MoO$_2$(NH$_2$)* → MoO$_2$(NH)* + H* on the Mo/N-terminated β-Mo$_2$N(001) surface by rev-vdW-DF2 (remark: this method missed its lab check) → activation energy from the adsorbed reactant 1.32 eV
the reaction Mo((CH3)3CN)2(N(CH3)2)2* → Mo(CH3C(CH2)(CH3)N)((CH3)3CN)(N(CH3)2)2* + H* on Mo(110) precovered with 1.7 N(CH3)2 per nm², 1.75 nm² cell by optB88-vdW//rev-vdW-DF2 (remark: the same calculation in rev-vdW-DF2 missed its lab check on clean surfaces' barriers) → activation energy from the adsorbed reactant 0.59 eV, transition-state energy relative to the gas-phase reactant -3.66 eV, change in transition-state energy from the clean surface, with both energies relative to the gas 0.17 eV
the reaction C2H5* → CH3CH* + H* on Ru(0001) by optB88-vdW//rev-vdW-DF2 (remark: the same calculation in rev-vdW-DF2 missed its lab check) → activation energy from the adsorbed reactant 0.29 eV
the reaction CHC(C)O* → CCO* + CH* on Rh(211) precovered with 16.9 O per nm², 1.07 nm² cell by optB88-vdW//rev-vdW-DF2 (remark: the same calculation in rev-vdW-DF2 missed its lab check on clean surfaces' barriers; the surface itself rearranges; the layer rearranges into a higher form than its reference, and a lower one may exist; an adsorbed state may be short-lived; the layer has a lower arrangement that the search missed; may include a further rebuilding of the surface; the layer is metastable) → activation energy from the adsorbed reactant 0.72 eV
dissociation of adsorbed CH$_3$C(CH)OH into adsorbed CH$_3$C(C)OH and H on Ir(211) by rev-vdW-DF2 (remark: this method missed its lab check) → activation energy from the adsorbed reactant 0.72 eV
SiF$_3$I_ads → SiF$_3$_ads + I_ads on silicon-terminated Mo$_3$Si(110) by r²SCAN+rVV10//rev-vdW-DF2 (remark: the same calculation in rev-vdW-DF2 missed its lab check) → activation energy from the adsorbed reactant 0.23 eV, transition-state energy relative to the gas-phase reactant -0.30 eV
surface reaction Ti(NH)Br$_3$_ads → Ti(NH)Br$_2$_ads + Br_ads on TiN(100), N/Ti termination by RPBE//rev-vdW-DF2 → activation energy from the adsorbed reactant 0.57 eV
cyclo[C(CHCH$_3$)CHCHCHCH](ads) → cyclo[C(CCH$_3$)CHCHCHCH](ads) + H(ads) over Si-terminated CoSi$_2$ (111) by RPBE//rev-vdW-DF2 → activation energy from the adsorbed reactant 0.82 eV, transition-state energy relative to the gas-phase reactant 0.59 eV
the reaction CH3CNHCH2* → CH3CNCH2* + H* on Ni-terminated δ-Ni2Si(100) (axes b < a < c) by optB88-vdW//rev-vdW-DF2 (remark: the same calculation in rev-vdW-DF2 missed its lab check) → activation energy from the adsorbed reactant 1.42 eV
formation of SiI$_2$* and an adsorbed bromine atom from SiBrI$_2$* on silicon-terminated C49-type TiSi$_2$(021) (Miller indices for a < c < b) by optB88-vdW//rev-vdW-DF2 (remark: the same calculation in rev-vdW-DF2 missed its lab check; the surface itself rearranges; an adsorbate has partly split; the barrier may be far too high, as the path may not begin at the reactant's lowest pose; an earlier saddle may be higher) → activation energy from the adsorbed reactant 0.49 eV
COOH* → CO$_2$* + H* on the Ni/Si-terminated NiSi(010) surface (lattice parameters b < a < c) by r²SCAN+rVV10//rev-vdW-DF2 (remark: the same calculation in rev-vdW-DF2 missed its lab check) → activation energy from the adsorbed reactant 0.55 eV
HCO_ads → CH_ads + O_ads on silicon-terminated TaSi$_2$(10-12) by rev-vdW-DF2 (remark: this method missed its lab check) → activation energy from the adsorbed reactant 0.26 eV
TiCl$_4$_ads → TiCl$_3$_ads + Cl_ads on aluminum-terminated Al$_3$Ti(110) by r²SCAN+rVV10//rev-vdW-DF2 (remark: the same calculation in rev-vdW-DF2 missed its lab check; may include the slab's own magnetism) → activation energy from the adsorbed reactant 0.51 eV, transition-state energy relative to the gas-phase reactant -1.96 eV
the reaction SiClOH* → SiOH* + Cl* on Mo/Si-terminated tetragonal MoSi2(110) by rev-vdW-DF2 (remark: this method missed its lab check; the top lies below the separated reactants or products) → activation energy from the adsorbed reactant -0.01 eV
surface reaction CH$_3$CHCH$_2$_ads → CH$_2$CHCH$_2$_ads + H_ads on RhAl(110), Al/Rh termination by RPBE//rev-vdW-DF2 → activation energy from the adsorbed reactant 0.83 eV, transition-state energy relative to the gas-phase reactant 0.62 eV
reaction Al(iPr-amd)(CH3)* → Al(CH3)* + iPr-amd* on Al-terminated θ-CuAl2(001), iPr-amd: N,N'-diisopropylacetamidinate by optB88-vdW//rev-vdW-DF2 (remark: the same calculation in rev-vdW-DF2 missed its lab check; the saddle has no imaginary mode on a rigid slab) → activation energy from the adsorbed reactant 0.92 eV